crystal	case	theory	remark	solution energy at the most stable site (per atom, from triplet S2 gas) [eV]
added sulfur atom in amorphous Ru$_{50}$Ta$_{50}$	in one cell, at the most stable site, with nearby atoms Ta 2.38, Ru 2.39, Ta 2.40, Ta 2.54, Ta 2.57, Ru 2.58, Ta 2.74, Ta 2.85 Å away, without zero-point energy	PBEsol on rescaled r2SCAN geometries	not checked against measurements; a learned potential made the glass	-2.45